{"formula": "monoclinic MgCu7Ge8O24", "sg": "P2/m", "xc": "GGA-PBEsol", "E_f [eV/atom]": -1.32}
{"formula": "rhombohedral CaTiB2O6", "sg": "R-3", "xc": "HSE", "calculated min. direct gap [eV]": 4.97, "ρ [g/cm³]": 3.26, "E_hull (compound itself excluded from the hull) [meV/atom]": 16}